tetragonal NaNbO3 (space group P4/mbm), +2% (110) biaxial strain; DFT-PBE (remark: doubtful); mean electron mass 0.42 electron masses
ordered Mg0.5Zn0.5Se (space group P3m1); SCAN; mean electron mass 0.16 electron masses
ordered PbHf0.5Ti0.5O3 (space group P4mm); rev-vdW-DF2 (remark: doubtful); mean electron mass 1.02 electron masses
ordered Sn0.5Ge0.25Si0.25O2 (space group Cmm2), +2% (001) biaxial strain; AM05; mean electron mass 0.19 electron masses
B1 Ga2 N4 Sc1 (space group Pm); mBJ; mean electron mass 0.46 electron masses
O4 Sn3 Sr1 (space group Cm); DFT (LDA); mean electron mass 0.61 electron masses
YNbO4 (space group I-4m2), +2% uniaxial strain along [110]; DFT-PBEsol (remark: doubtful); mean electron mass 0.46 electron masses
O3 Sc1 Y1 (space group P2/m); DFT (LDA); mean electron mass 1.16 electron masses
ordered Ge0.75Si0.25O2 (space group C2/m); DFT-r2SCAN; mean electron mass 0.31 electron masses
Mg1 S3 Zn2 (space group Pmn2_1), constrained to the MgCd2S3 lattice; DFT (LDA); mean electron mass 0.17 electron masses
NaLiTa2O6 (space group R3); AM05; mean electron mass 0.86 electron masses
ordered In0.5Al1.5O3 (space group R3); BLYP; mean electron mass 0.36 electron masses